Calculated properties

Task: estimate the r2SCAN+U result for bismuth copper chromium oxide (BiCuCr$_2$O$_8$) (No. 119).
Answer: effective mass of conduction electrons within the a–b plane 3.0 m_e and electron m* (∥ c) 0.84 m_e

Q: What does r2SCAN+U give for lithium copper manganese chloride (LiCuMnCl$_4$) (No. 74)?
A: The Cu–Cl nearest-neighbor distance is 2.29 Å, the Mn–Cl nearest-neighbor distance is 2.51 Å and the Li–Cl nearest-neighbor distance is 2.53 Å.

Q: What does r2SCAN give for RhSi$_2$O(PO$_4$)$_3$ (No. 150)?
A: The Bader partial charge averaged over Rh sites is 1.56 e, the Bader partial charge averaged over Si sites is 3.38 e, the Bader partial charge averaged over P sites is 3.90 e and the Bader partial charge averaged over O sites is -1.54 e.

Q: What does r2SCAN give for the Mo-Mn-Al compound MoMnAl (No. 107)?
A: The Mo–Mn nearest-neighbor distance is 2.61 Å and the Mn–Al nearest-neighbor distance is 2.67 Å.